Calculated properties

crystal, symmetry, case, theory, remark, result
Mo2SSe2Te, -, "Br at the S position in a sheet, doped with 25% bromine", DFT (r2SCAN), doubtful, EA 3.78 eV
SrBi2Al2O7, R32, -, hybrid DFT (HSE06), -, cell length a 5.437 Å; length of lattice vector c 23.49 Å
Na3LaCl6, R-3, "neutral Na self-interstitial, supercell of 30 atoms", TASK, -, net spin magnetisation per cell 1 Bohr magnetons; largest on-site spin moment 0.342 Bohr magnetons
BaNiO3, P63mc, "(11-20) facet, 5.6 Å slab", hybrid DFT (HSE06), -, IP 6.09 eV
Mn2CoZn, P4mm, "(110) facet, 6.0 Å slab", HISS, -, computed band gap 0.00 eV
Cd5HgSe6, Cm, "Cu at the Cd position (site 4 of 5), 1 out of 15", DFT-PBEsol, doubtful, net spin magnetisation per cell 0.234 Bohr magnetons; largest on-site spin moment 0.064 Bohr magnetons
Pd7Ni5, -, "(100) film, about 11 Å thick, with Au for the outermost Ni", DFT (LDA), -, work function 5.39 eV
Ga4Al2P3Sb3, P3m1, "Zn substituting for Ga (site 4 of 4), 1 in 12", HISS, -, computed widest band gap in the vicinity of the Fermi level 0.496 eV; computed occupied-unoccupied gap 0.000 eV
Ta2MoGe2Si4, C2, "(001) facet, 19.8 Å slab", DFT (LDA), -, DOS near EF (about ±0.2 eV) 0.508 states/eV per atom
Zn2SnSeS3, Cm, -, SOGGA11, -, volume per atom 26.2 Å3/atom
NaCu3ZrTeSeS2, Cm, -, SevenNet-l3i5 (machine-learned potential), -, volume per atom 22.7 Å3/atom
ScCr2Te4, C2/m, -, DFT (r2SCAN), -, heat of formation -0.78 eV atom⁻¹
CBiO3, R-3m, "two-dimensional crystal, 2-layer stack", HISS, -, computed band gap 3.40 eV
Mg3PdAu, Cmcm, "(010) surface, 7.9 Å film", DFT (LDA), doubtful: it includes the strain energy of another functional's geometry, γ_surf 0.88 J m-2
MnRu3In4Sn4, P4, -, DFT-PBEsol, -, heat of formation -0.08 eV atom⁻¹
FePd2Cu, P4/mmm, "(110) surface, 7.7 Å film", EAM (force field), -, γ_surf 1.67 J m-2
BaMg2Ge2, I4/mmm, -, DFT (LDA), -, DOS near EF (about ±0.2 eV) 0.333 states/eV per atom
Li3PO4, I-42m, -, DFT-PBEsol, doubtful, directional harmonic mean hole mass ⟨1/mh*⟩⁻¹ 6.813 m0
Ba2BiNbO6, I4/m, "Ti at the Nb position, 1 out of 4", AM05, doubtful: it includes the strain energy of another functional's geometry, substitution energy E_sub 0.74 eV
MgScNi, Cmcm, -, DFT-PBEsol, -, "DOS near EF (about ±0.2 eV) 0.675 states/eV per atom; arithmetic mean of the Voigt and Reuss shear moduli 27.61 GPa; Young's modulus (Voigt–Reuss–Hill average) 72.01 GPa; Poisson's ratio (Hill) 0.304; vL (polycrystal) 5.027 km/s; speed of sound (shear waves, polycrystal) 2.668 km/s"
La2Sc, R32, -, DFT (r2SCAN), -, DOS near EF (about ±0.4 eV) 1.502 states/eV per atom
Ba2SrAg6, P-31m, "neutral C interstitial, 27-atom supercell, elemental reference states", DFT (r2SCAN), -, E_form 3.29 eV
Pt2AgGa, P4/mmm, "Si at the Ga position, 1 out of 8", BLYP, -, DOS near EF (about ±0.4 eV) 0.257 states/eV per atom
V8Ru, I4/mmm, -, r2SCAN-L, -, DOS near EF (about ±0.4 eV) 1.247 states/eV per atom